Task: estimate the r2SCAN+rVV10 result for Zn and Si co-doped wurtzite AlN (8.33% and 8.33% of cation sites, respectively) ((0001) layer under equibiaxial strain of -3%, one Al40Zn4Si4N48 special quasi-random cell, domain-wall-free polarity inversion through the h-BN-like layered structure).
Answer: mean travel of the anions relative to the cations 1.293 Å and effective charge of an anion over its travel -2.90 e

Task: estimate the r2SCAN+rVV10 result for the reaction O-H* + Ru(EtCp)2 → O-Ru(EtCp)* + EtCpH (Ru(EtCp)2 = bis(ethylcyclopentadienyl)ruthenium) on TiN(111) with a full monolayer of O at the next-layer N lattice sites and 1/3 ML H bonded to O (supercell area of 0.93 nm²).
Answer: length of the new Ru-O bond in the product 2.21 Å

Task: estimate the r2SCAN meta-GGA result for SiO2 (No. 152) (α-quartz phase, sheared on the (0001) plane in the [-12-10] direction, remaining stresses relaxed to zero) (remark: the indices depend on the axes' setting, which may be turned 180° about c from the usual one).
Answer: strain normal to the plane (at 1.4% shear strain) 0.0 %, strain normal to the plane (at 3.5% shear strain) 0.0 %, strain normal to the plane (at 7% shear strain) -0.2 % and strain normal to the plane (at 10.5% shear strain) -0.5 %

Task: estimate the r2SCAN+rVV10 result for tricarbonyl(trimethylenemethane)ruthenium adsorbed on a full inhibitor layer of butanal (bound by butanal → C4H7O* + ½ H2; 3.8 per nm²) on bare Ru(0001) (1.57 nm² cell) (remark: not checked against measurements).
Answer: molecular adsorption energy (negative if bound) -0.61 eV

Q: What does scalar-relativistic r2SCAN give for an isolated system of two neutral sulfur atoms (lowest state found, V(r)/(Z_1Z_2e²/4πε_0r)) (remark: not checked against measurements)?
A: The screening function (1.6 Å apart) is -0.00111 and the screening function (1.8 Å apart) is -0.00227.

Q: What does r2SCAN + spin-orbit coupling give for Zr3Cu4Ge2 (P-62m) (r2SCAN structure)?
A: The mean Fermi velocity is 2.94 ×10⁵ m/s.

Q: What does r2SCAN meta-GGA give for the Σ17 (223)[1-10] symmetric tilt grain boundary in bcc Ta (remark: not checked against measurements; may depend on the cell's size)?
A: The work of separation is 4.73 J/m².

Q: What does transition-state theory on rev-vdW-DF2//r2SCAN+rVV10 (no better than guessing on published processes) give for the initial uptake of bis(ethylcyclopentadienyl)ruthenium after the inhibitor bis(dimethylamino)dimethylsilane (100 Pa; a full layer wherever it stays) on TiN(111), with a full layer of O in the places of the next N, and H on one O in three versus methylated amorphous SiO2 (a model of SiOCH), with 2.8 Si-CH3 and 1.4 OH per nm² (precursor at 10 Pa) (remark: this method missed its lab check on sticking probabilities; first steps on ideal surfaces, not a film's selectivity; one patch of a glass that a learned potential made; the slab may have a lower form; this approach missed its lab check on selectivity; uptake on SiOCH may be too high; uptake on oxidised TiN is rough)?
A: The log10 of the uptake rate on oxidised TiN over that on SiOCH (150 °C) is 10.0, the log10 of the uptake rate on oxidised TiN over that on SiOCH (250 °C) is 7.1 and the log10 of the uptake rate on oxidised TiN over that on SiOCH (350 °C) is 5.3.

Q: What does B2GP-PLYP-D3(BJ)//ωB97X-D3(BJ) give for the gas-phase dissociation IrMeF → IrF + CH3 (remark: not checked against measurements; includes a large, rough spin-orbit shift; a ground state's spin is unsure)?
A: The bond dissociation energy at 0 K is 2.86 eV.

Task: estimate the RPBE//rev-vdW-DF2 result for CH4* → CH3* + H* on W(110) (remark: not checked against measurements).
Answer: reaction energy (each species adsorbed separately) -0.42 eV

Q: What does DD-r2SCAN give for the point defect H(i) in diamond cubic Si (spin magnetic moments of 0 and 1 μB in charge states +1 and 0, respectively) (remark: one charge is never the lowest (negative U); such barriers missed their lab check, and real ones can be far lower)?
A: The Marcus capture barrier (electron capture at charge +1) is 0.28 eV.

Task: estimate the transition-state theory on ωB97M-V//r2SCAN+rVV10 result for the reaction O-[C4H12NSi]* + HfCp(OMe)3 → O-Hf(C5H5)(OMe)2* + [C4H12NSi]OMe (HfCp(OMe)3 = (cyclopentadienyl)trimethoxohafnium) at a full inhibitor layer of bis(dimethylamino)dimethylsilane (bound by SiMe2(NMe2)2 + H* → SiC4H12N* + C2H7N; 1.7 per nm²) on amorphous HfO2 with 6.7×10¹⁴ OH/cm² (supercell area 1.19 nm², p_gas = 10 Pa) (remark: not checked against measurements; no saddle was found; one patch of a glass that a learned potential made; the products lie above the transition state; with estimated vibrations).
Answer: log10 of the reaction probability per collision (250 °C) -9.3

Task: estimate the HSE06 hybrid DFT result for an As dangling bond (backed by one Al, one Ga and one In) near the interface of Al2O3 on As-terminated In0.5Ga0.5As(001) (0.8 Å into the In0.5Ga0.5As from interface 2, the lower As-terminated (001) face of In0.5Ga0.5As against Al2O3, Fermi level at the VBM of In0.5Ga0.5As, against H2 molecules) (remark: one site in one model; not checked against measurements).
Answer: formation energy from the H-passivated site (charge -1) 0.67 eV

Q: What does RPBE//rev-vdW-DF2 give for Al(C2H5)I2 adsorbed on the Al-terminated Al3Ta(110) surface (remark: the same calculation in rev-vdW-DF2 missed its lab check on binding energies)?
A: The harmonic free energy of adsorption at 10 Pa (200 °C) is 0.33 eV, the harmonic free energy of adsorption at 10 Pa (300 °C) is 0.61 eV and the harmonic free energy of adsorption at 10 Pa (400 °C) is 0.90 eV.

Q: What does rev-vdW-DF2 on r2SCAN+rVV10 geometries give for one Mn atom on free-standing monolayer 1H-WSe2 with two Se vacancies, one in each face and as close as they can be (remark: not checked against measurements; assumes that the spin changes freely)?
A: The barrier to pass through the sheet from where it lands is 2.09 eV.

Q: What does r2SCAN on r2SCAN+rVV10 geometries give for the reaction Si-O + H2O → Si-OH + H-O of one molecule with one Si-O bond in porous low-k organosilicate glass (SiCOH) with two methyl groups per three Si atoms (simulated as Si27C18O45H54) (a single typical 1.62 Å bond between the attacked Si (bound to 3 O, 1 C) and the leaving O (bound to 2 Si, bond angle 141°)) (remark: the same calculation in r2SCAN+rVV10 missed its lab check on reaction energies; the glass is a bond-switching model)?
A: The reaction energy (from the free gas and the empty glass, negative if favourable) is 0.31 eV.